LuSi2NbO8 (space group I-4m2) (+3% biaxial strain in (001), no Poisson relaxation) was studied in LDA, where its strain energy equals 26.62 meV per atom and its average in-plane stress (tensile positive) equals 12.29 GPa.

Within LDA, a freestanding sheet of Sn2HfSSe5 (ε_biax = +1.5% in plane) is found to have a strain energy of 3.950 meV per atom and a mean in-plane 2D stress (positive = tensile) of 1.142 N/m.

ZnCdTe2 (space group P3m1) (uniaxial strain ∥ [11-20]: -1.5%) was studied in GGA-PBEsol, where its strain energy equals 1.154 meV per atom and its applied uniaxial stress (σ > 0 for tension) equals -0.757 GPa.

Within PET-MAD-S 1.6 (machine-learned potential), NbTaC2 (space group R-3m) ((0001) in-plane biaxial strain of +0.75%) is found to have a strain energy of 1.266 meV per atom and an average in-plane stress (tensile positive) of 2.452 GPa.

B2 NiMn (space group Pm-3m) (+2.4% biaxial strain in (110), no Poisson relaxation) was studied in MEAM (force field) (remark: not the ground state), where its strain energy equals 13.46 meV per atom and its average in-plane stress (tensile positive) equals 7.210 GPa.

Within PET-OMAD-S (machine-learned potential), Sn3Si (space group P-4m2) (uniaxial strain ∥ [110]: +1.6%) is found to have a strain energy of 0.979 meV per atom and an applied uniaxial stress (σ > 0 for tension) of 0.647 GPa.

Within PET-MAD-S 1.6 (machine-learned potential), Ga2CdZn2GeO8 (space group Cm) (uniaxial strain ∥ [010]: -1%) is found to have a strain energy of 0.615 meV per atom and an applied uniaxial stress (σ > 0 for tension) of -1.738 GPa.

Nb3TaC4 (space group Cmmm) (+2% biaxial strain in (001), no Poisson relaxation) was studied in MACE-MPA-0 (machine-learned potential), where its strain energy equals 21.54 meV per atom and its average in-plane stress (tensile positive) equals 14.36 GPa.